Computed values

GaN (P63mc), wurtzite structure, in biaxial tension in (11-20), equal strains in the plane, free along its normal by r2SCAN (remark: past the first instability in r2SCAN) => strain energy (at 14% biaxial strain) 453.8 meV/atom, strain energy (at 16% biaxial strain) 562.9 meV/atom, strain energy (at 18% biaxial strain) 673.1 meV/atom
H2 on the N(CH3)2-modified CuAl2(001) slab (θ phase, aluminum termination, initial N(CH3)2 surface density 4.8 per nm²), 1.46 nm² surface supercell by rev-vdW-DF2 (remark: this method missed its lab check on clean surfaces; the surface itself rearranges; the search may have missed a lower arrangement of the layer) => adsorption energy (negative if bound) -0.06 eV, change in adsorption energy from the clean surface (positive if weaker) -0.01 eV
non-crystalline SiCN hydrogenated to 39 at.% H (cell formula Si36N22C28H54), reaction Si-C + H2O → Si-OH + H-C of one molecule with one Si-C bond, one bond chosen as representative, 1.9 Å long, coordination 1 N + 3 C at the attacked Si and 1 H + 3 Si at the leaving C, angles to the bond at that C 104°, 110°, 121° by r²SCAN+rVV10 (remark: this method missed its lab check on reaction energies; the glass is a bond-switching model) => reaction energy (from the free gas and the empty glass, negative if favourable) 1.04 eV
amorphous In-Ga-Zn oxide (In:Ga:Zn = 1:3:6), O vacancy (charge +1; the missing O was bonded to 1 Ga and 3 Zn; nearest metals Ga at 1.8 Å, Zn at 1.9 Å, Zn at 2.1 Å, Zn at 2.6 Å and Zn at 3.3 Å) by LAK on r²SCAN geometries (remark: not checked against measurements; a learned potential made the glass; this form is never the stable one in HSE06) => standard deviation of the whole ESR pattern from In, Ga and H hyperfine splittings 22.4 mT, standard deviation of the whole ESR pattern from In, Ga and H hyperfine splittings (without the nucleus that adds most) 1.8 mT, participation ratio of the spin (as a share of a cell of about 150 atoms) 0.076
gaseous FeCl3⁺, quintet, cation of: iron trichloride by ωB97X-D3(BJ) (remark: a ground state's spin is unsure) => harmonic wavenumber (mode 1 of 6 in ascending order) 21 cm-1, harmonic wavenumber (mode 2 of 6 in ascending order) 71 cm-1, harmonic wavenumber (mode 3 of 6 in ascending order) 129 cm-1, harmonic wavenumber (mode 4 of 6 in ascending order) 297 cm-1, harmonic wavenumber (mode 5 of 6 in ascending order) 364 cm-1, harmonic wavenumber (mode 6 of 6 in ascending order) 548 cm-1
amorphous oxide of In and Zn in the atomic ratio 1:1, O atom (neighbours Zn at 1.93 Å (which has 4 O), In at 2.08 Å (5 O), Zn at 2.12 Å (4 O), In at 2.24 Å (6 O); 2.93 Å from the defect) at an O vacancy (charge +2; the missing O was bonded to 1 In and 3 Zn; nearest metals Zn at 2.3 Å, Zn at 2.3 Å, Zn at 2.5 Å, In at 2.5 Å and Zn at 3.0 Å) by r²SCAN ΔSCF (remark: not checked against measurements; a learned potential made the glass; without the cell's charged background, about 0.2 eV higher per unit of positive charge) => core-level O 1s binding-energy shift (relative to its element's mean in the defect-free film) 0.14 eV
gaseous Se(SiH3)2⁻, doublet, anion of: bis(silyl)selenium by ωB97X-D3(BJ) (remark: the ion is at best metastable) => Hirshfeld charge on the Se atom -0.42 e, least positive Hirshfeld charge on one silyl ligand -0.38 e, most positive Hirshfeld charge on one silyl ligand -0.20 e, Hirshfeld spin population on the Se atom 0.28, lowest Hirshfeld spin population on one silyl ligand 0.06, highest Hirshfeld spin population on one silyl ligand 0.66
clean (110) facet of W, reaction MoCl5 → MoCl4* + Cl* at a full inhibitor layer of isopropanol (bound by iPrOH → C3H7O* + ½ H2; 4.0 per nm²), less one molecule per cell,, in-plane cell area 1.48 nm², pressure of the gas 10 Pa by transition-state theory on r²SCAN+rVV10 (remark: not checked against measurements; from a constrained structure, not a true saddle; other bonds change too; the inhibitors move aside, over an unknown barrier; with estimated vibrations) => log10 of the net rate per site in s⁻¹, ignoring competing reactions (250 °C) 4.1, log10 of the net rate per site in s⁻¹, ignoring competing reactions (400 °C) 4.1, log10 of the net rate per site in s⁻¹, ignoring competing reactions (550 °C) 4.0
LiF (Fm-3m), cleavage on the (100) plane, cut between atomic planes 1.99 Å apart, with Li and F outermost on both sides by r2SCAN => density of broken bonds 25.1 per nm², longitudinal elastic stiffness along the plane's normal 146 GPa
vacuum-separated Hf0.5Zr0.5O2 (101) slab containing 8 cation planes and constructed from the non-centrosymmetric orthorhombic structure (space group Pca2_1), polarization along the c axis, alternating Hf/Zr layers, OH⁻ added to the positive side and H⁺ to the negative side, 2 of each per 37 Å² surface cell by one-shot HSE06 on r²SCAN+rVV10 orbitals and geometries (remark: not checked against measurements; it may have no barrier to the lower form; sensitive to the arrangement of H; only metastable) => change in ionisation energy from the bare film (from the bulk band edge, mean of both faces) -1.08 eV
acid attack by H3O⁺ on the H-rich nitride or polysilazane model cluster SiH3-NHSiH3 in water with hydrolysis of the Si–N bond, 3 extra explicit H2O, [etchant] = 1 M, associative pathway by PBE0-D3(BJ)/SMD//B3LYP-D4 (remark: this method missed its lab check) => Gibbs energy of the reactant complex relative to the separated reactants (25 °C) 28.1 kJ/mol, Gibbs energy of the intermediate relative to the separated reactants (adduct, 25 °C) 11.6 kJ/mol, Gibbs energy of the product complex relative to the separated reactants (25 °C) -26.1 kJ/mol
I-loss channel forming PH2⁻ in DEA to gaseous PH2I by r²SCAN-D4//ωB97X-D3(BJ) (remark: not checked against measurements) => thermochemical threshold energy at 0 K 0.96 eV